HSE06 hybrid DFT run on Y2S3 (yttrium sulfide) [Pnma, orthorhombic], (010)-oriented surface, t_film = 7.7 Å finished: surface energy γ = 0.76 J m⁻²
DFT-LDA run on NbO (niobium oxide) [Pm-3m, cubic], Cu dopant on a Nb site (Cu_Nb), 1 of 12 replaced finished: average DOS within approximately ±0.4 eV of the Fermi level = 0.435 states/eV per atom
r2SCAN meta-GGA run on intermetallic Nb3Ir4Zn [P4/mmm, tetragonal], (110)-oriented surface, t_film = 6.1 Å finished: mean nearest-neighbour distance = 2.617 Å, distance between the top and bottom atomic planes of the slab = 5.115 Å, min. internuclear distance = 2.536 Å
DFT (PBEsol) run on MnP-type MoAs finished: bulk elastic modulus = 192 GPa
r2SCAN-L run on Nb3V3C4 [Amm2] finished: cell volume per atom = 10.9 Å3/atom
DFT (PBEsol) run on Hg2Zn8S2Te3Se5 [C2] finished: hole eff. mass (directional harmonic avg.) = 0.167 m₀, median photon energy hν for optical transitions = 4.362 eV, ΔH_mix relative to HgZn4SSe4 (I-4m2) and HgZn4STe4 (I-4m2) = 11.55 meV/atom
HSE12s run on Nb4CrN5 (niobium chromium nitride) [I4/m, tetragonal], (001)-oriented surface, t_film = 4.3 Å (remark: doubtful: this k-mesh is coarse for a metal) finished: electron work function = 2.76 eV
r2SCAN meta-GGA run on intermetallic Ca2RuGa3 [P6_3/mmc, hexagonal] finished: average DOS within approximately ±0.4 eV of the Fermi level = 0.518 states/eV per atom
DFT-LDA run on V3Se4 (vanadium selenide) [C2/m, monoclinic] finished: average DOS within approximately ±0.4 eV of the Fermi level = 0.699 states/eV per atom, spin polarization P close to the Fermi level = 20.61 %, maximum site-projected spin moment = 1.670 μ_B
HSEsol run on intermetallic Nb12Al13Co [P2/m, monoclinic], widely separated impurity pair (remark: doubtful: it includes the strain energy of another functional's geometry) finished: pairwise interaction energy ΔE_int (positive = repulsive) = 0.255 eV
v2-sregTM run on Mo2Al [P-3m1], (10-11) surface, 4.4 Å film finished: electron work function = 3.92 eV
AM05 run on Mg2GaGe (magnesium gallium germanide) [P2_1/m, monoclinic], (010)-oriented surface, t_film = 7.9 Å (remark: doubtful: it includes the strain energy of another functional's geometry) finished: surface energy γ = 0.87 J m⁻²
r2SCAN meta-GGA run on intermetallic Ca2YGa6 [P6/mmm, hexagonal], (10-10)-oriented surface, t_film = 6.3 Å (remark: doubtful) finished: average DOS within approximately ±0.2 eV of the Fermi level = 0.612 states/eV per atom
DFT-LDA run on Bi2AsS2 [C2/m, monoclinic], (010)-oriented surface, t_film = 8.1 Å (remark: doubtful: it includes the strain energy of another functional's geometry) finished: surface energy γ = 0.77 J m⁻²
r2SCAN meta-GGA run on ordered Mg2Si0.25Ge0.75 [Pm-3m, cubic], neutral vacancy on the Ge sublattice (V_Ge), 24 atoms per supercell (remark: doubtful: the moment doesn't fit the electron count, so bands are partly filled on this k-mesh) finished: net spin magnetic moment per cell = 0.875 μ_B, maximum site-projected spin moment = 0.015 μ_B
HISS run on CuI (copper iodide), neutral vacancy on the I sublattice (V_I) in a sheet, 36 atoms per supercell finished: E_vac − E_VBM = 6.10 eV
DFT (PBEsol) run on TaMoSiC3 [P3m1, trigonal], N dopant on a C site (N_C) (next to 3 Mo and 1 Ta), 1 of 12 replaced (remark: doubtful: the average over energy may be far from the value at the Fermi level itself, and can even change the other way) finished: average DOS within approximately ±0.4 eV of the Fermi level = 0.422 states/eV per atom
DFT (PBEsol) run on intermetallic Cu3In7 [Im-3m, cubic], neutral vacancy on the Cu sublattice (V_Cu), 40-atom cell, Cu-rich growth conditions finished: formation energy = 0.07 eV
MACE-MPA-0 (machine-learned potential) run on intermetallic LaAu2In [P6_3/mmc, hexagonal], (10-10)-oriented surface, t_film = 12.5 Å finished: surface energy γ = 0.97 J m⁻²
DFT (PBEsol) run on intermetallic VIr7 [Fm-3m, cubic], neutral O in an interstitial position (O_i), 32-atom cell, Ir-rich growth conditions (remark: doubtful) finished: formation energy = 0.86 eV
r2SCAN+SOC run on Nb8RuAl3C4 (niobium ruthenium aluminum carbide) [Imm2, orthorhombic], neutral native Ru interstitial (Ru_i), 32 atoms per supercell finished: average DOS within approximately ±0.4 eV of the Fermi level = 0.448 states/eV per atom
HSE06+BSE run on RbCuTe3 (rubidium copper telluride) [C2/c, monoclinic], (001)-oriented surface, t_film = 3.8 Å finished: E_B of the lowest-lying direct exciton = 0.999 eV, energy of the lowest optically active exciton = 0.681 eV
r2SCAN+SOC run on Hf3RhCoCuAl3 [P-6, hexagonal] finished: average DOS within approximately ±0.4 eV of the Fermi level = 0.377 states/eV per atom
DFT (PBEsol) run on BaRu2BP [I4mm, tetragonal] finished: lowest zone-centre optic mode frequency (negative when imaginary) = 80.36 cm⁻¹